Computed values

alpha-Al2O3 in R-3c, vacancy of O, charge -1, spin 1/2, about C1 symmetry / PBEsol on HSE06 geometries (remark: this charge is never the stable one) / spin population summed over all Al atoms: 0.68 electrons / spin population summed over all O atoms: 0.32 electrons